r2SCAN meta-GGA gives Zn2GaMg [C2/m] a ΔHf of 0.0 eV per atom.

DFT (PBEsol) predicts that WC-type RuB has a ΔHf of -0.4 eV per atom.